Calculated properties

compound  space group  case  method  remark  result
Na2ZrSe3  C2/m  (010) surface, 12.0 Å film  mBEEF  -  CBM depth below vacuum 4.71 eV
Zn3GaAlN4  Cc  neutral V_N defect (site 1 of 4), 36-atom host supercell  r2SCAN+rVV10  -  calculated largest gap near EF 1.143 eV; calculated occupied-unoccupied gap 0.178 eV
MgY2Sc  P4mm  (110) surface, 12.4 Å film  PET-OMat-S (machine-learned potential)  -  surface formation energy 0.85 J/m^2
Sc3FeC3  Cmcm  Os substituting for Fe, 1 in 4  GGA-PBEsol  doubtful  density of states within about 0.4 eV of the Fermi energy 0.572 states/eV per atom; net spin magnetisation per cell 0.097 μB; maximum site-projected spin moment 0.577 μB
MnBi2S4  C2/m  neutral Bi vacancy (7-fold site), 28-atom cell  PBEsol+DMFT  not the ground state  largest paramagnetic-state d-shell local moment at long times 4.750 μB; maximum equal-time d-shell moment 4.776 μB
sodium zinc arsenate (NaZnAsO4)  I-4  (100) surface, t_film = 12.8 Å  r²SCAN  -  VBM depth below vacuum 7.22 eV
BeCu2SnTe4  I-4  -  GGA-PBEsol  -  calculated occupied-unoccupied gap 0.000 eV
RuCuAl2  Fm-3m  (110) surface, t_film = 10.5 Å  GGA-PBEsol  -  work function 4.79 eV
SnGeSe2  P3m1  neutral V_Se defect (site 3 of 6), 36-atom host supercell  AM05  -  calculated largest gap near EF 0.243 eV; calculated occupied-unoccupied gap 0.243 eV
SnSi6C4Ge3  P1  In_Si defect (site 1 of 6), substituted fraction x = 1/18  r²SCAN  -  a 3.498 Å; lattice parameter b 3.498 Å; cell parameter along the c axis 20.72 Å; average of the 3 shortest interatomic distances from the doping site 2.378 Å; ΔV_atom/V_atom 1.608 %
Ga8AsSb7  Amm2  -  HSE  -  calculated largest gap near EF 0.705 eV; calculated occupied-unoccupied gap 0.705 eV
MoSiGe  Cmmm  -  r²SCAN  -  a 4.619 Å; lattice parameter b 8.006 Å; cell parameter along the c axis 4.613 Å; mass per unit volume 7.658 g/cm³; mean nearest-neighbour distance 2.618 Å; average distance between Mo and its 10 nearest neighbours 2.660 Å
BaSr2Pd2  Cmc2_1  (110) surface, t_film = 13.2 Å  r²SCAN  -  density of states within about 0.2 eV of the Fermi energy 0.490 states/eV per atom
MgHg2Zn2Te5  R3m  (11-20) surface, t_film = 4.5 Å  HISS  -  VBM depth below vacuum 6.08 eV
CaPd4Bi2  P42/mnm  Sr substituting for Ca, 1 in 4  HSE  -  density of states within about 0.4 eV of the Fermi energy 0.394 states/eV per atom
1T-hafnium disulfide  P-3m1  Zn_Hf defect, substituted fraction x = 1/9  r2SCAN+D3(BJ)-ATM  -  substitutional energy 6.28 eV